Simulation summary

Crystal & Symmetry & System & Functional & Remark & Result \\
\hline
GeSi7 & Amm2 & -0.5% uniaxial strain along [001] & CHGNet 0.3.0 (machine-learned potential) & - & ΔE vs. the undeformed cell 0.115 meV/atom; uniaxial stress (tension positive) -0.332 GPa \\
Pt1 Si1 Zr1 & #216 & -1.5% biaxial strain in the (001) plane & PET-MAD-S 1.6+D3(BJ) (machine-learned potential) & - & ΔE vs. the undeformed cell 6.177 meV/atom; average in-plane stress (tensile positive) -3.611 GPa \\
As6 Ga2 In5 P1 & #160 & +1.5% biaxial strain in the (0001) plane & SevenNet-0 (machine-learned potential) & - & ΔE vs. the undeformed cell 3.354 meV/atom; average in-plane stress (tensile positive) 1.251 GPa \\
Cd1 S1 Se2 Zn2 & #8 & +1% uniaxial strain along [100], other dimensions held & Stillinger-Weber (force field) & - & ΔE vs. the undeformed cell 0.893 meV/atom; uniaxial stress (tension positive) 1.224 GPa \\
Al1 B1 In2 N4 & #82 & +2% biaxial strain in the (001) plane & r²SCAN & - & ΔE vs. the undeformed cell 6.715 meV/atom; average in-plane stress (tensile positive) 4.688 GPa \\
Ba1 Fe2 S4 & #87 & -0.5% uniaxial strain along [001] & MACE-MPA-0 (machine-learned potential) & - & ΔE vs. the undeformed cell 0.161 meV/atom; uniaxial stress (tension positive) -0.505 GPa \\
Cd2 Mg2 Se3 Te1 & #8 & +2.4% biaxial strain in the (001) plane & LAK & - & ΔE vs. the undeformed cell 5.953 meV/atom; average in-plane stress (tensile positive) 1.354 GPa \\
As1 Ga6 Sb5 & #8 & +1% biaxial strain in the (001) plane & r²SCAN & - & ΔE vs. the undeformed cell 1.985 meV/atom; average in-plane stress (tensile positive) 1.183 GPa \\
Co3 Ni5 Si8 & #6 & +2% uniaxial strain along [001], other dimensions held & GFN1-xTB (tight binding) & - & ΔE vs. the undeformed cell 2.658 meV/atom; uniaxial stress (tension positive) 3.062 GPa \\
mercury telluride & #154 & +2.25% biaxial strain in the (0001) plane & PET-MAD-S 1.6 (machine-learned potential) & - & ΔE vs. the undeformed cell 1.791 meV/atom; average in-plane stress (tensile positive) 0.391 GPa \\
O4 Si1 Sn1 & #65 & -3% biaxial strain in the (001) plane, other dimensions held & PET-OMat-S (machine-learned potential) & - & ΔE vs. the undeformed cell 30.29 meV/atom; average in-plane stress (tensile positive) -17.25 GPa \\
Al1 Ga1 Ge2 Mn2 & #99 & -1.6% biaxial strain in the (110) plane & PBE & doubtful: it includes the strain energy of another functional's geometry & ΔE vs. the undeformed cell 20.70 meV/atom \\